At the DFT (PBEsol) level, a two-dimensional crystal of ordered W0.5Mo0.5S0.5Te1.5 shows a cell parameter a of 3.407 Å, a lattice parameter b of 5.875 Å, a mean nearest-neighbour (NN) spacing of 2.549 Å and a geometric thickness (center to center of the outermost atoms) of 3.750 Å.
According to DFT (PBE), trigonal Zr2NbO6 in P-3m1 has a cell parameter a of 3.582 Å, a cell length c of 8.774 Å, a ρ_calc of 6.325 g/cm3, a mean nearest-neighbour (NN) spacing of 2.177 Å, a smallest first-neighbour distance of niobium of 2.150 Å and a maximum distance from Nb to its first-shell neighbors of 2.175 Å.
According to DFT-LDA, rhombohedral Hf2CN in R-3m (+3% uniaxial strain along [0001]) has an electronic DOS in a window of about ±0.2 eV centered on the Fermi energy of 0.235 states/eV per atom, a mean carrier speed at the Fermi energy of 8.827 10⁵ m/s, a total energy per atom referenced to zero strain of 13.79 meV per atom and an applied uniaxial stress (σ > 0 for tension) of 13.08 GPa.
At the vdW-DF2 level, rutile-type iridium(IV) oxide shows an electronic DOS in a window of about ±0.2 eV centered on the Fermi energy of 0.574 states/eV per atom.